DFT (r2SCAN) gives Ba3Os2C4 (space group Cmmm, orthorhombic) a formation enthalpy of 0.2 eV atom⁻¹.
DFT (r2SCAN) predicts that Cu6Ni2Al3GeS12 (space group I-4, tetragonal) has a shear modulus G of 31 GPa and an E of 84 GPa.
DFT (r2SCAN) gives MnPd4Te (space group I4/mmm, tetragonal) a cell volume per atom of 18 Å3/atom.
r²SCAN+U predicts that chromium(III) vanadate (space group Cc, monoclinic) has a theoretical density of 4.61 g cm⁻³ and an E_hull (compound itself excluded from the hull) of 41 meV/atom.